{"compound": "decomposition of surface-bound SiH₄ to surface-bound SiH₃ and H on Mo(110) with 10.7 coadsorbed O atoms per nm²", "system": "1.12 nm² surface supercell", "method": "harmonic transition-state theory on RPBE//rev-vdW-DF2", "remark": "the layer has a lower arrangement that the search missed; any barrier to entering the layer is left out", "log10(reaction probability per collision from the gas) at 300 °C, site blocking by the layer ignored": -8.1}
{"compound": "reaction Ru(CH2CHCHCH2)(PhEt)* → Ru(CH2CHCHCH2)* + PhEt* on Ru(0001) precovered with 0.6 PhEt per nm²", "system": "1.59 nm² cell, PhEt: ethylbenzene", "method": "harmonic transition-state theory on RPBE//rev-vdW-DF2", "remark": "may be too fast, as any rise to the separated fragments isn't counted", "log10(reaction probability per collision from the gas) at 300 °C, site blocking by the layer ignored": -9.4}